Crystal  Space group  Theory  ħω_p [eV]  Fermi-surface rms average of vF [×10⁵ m/s]  Bulk resistivity × electron mean free path [×10⁻¹⁶ Ω m²]  Smallest principal plasma frequency [eV]  Maximum plasma frequency [eV]  ρλ product along the best axis [×10⁻¹⁶ Ω m²]
HfTi2MnCo8  R3m, rhombohedral  DFT (r2SCAN)  2.87  2.25  15.4  2.69  2.95  14.6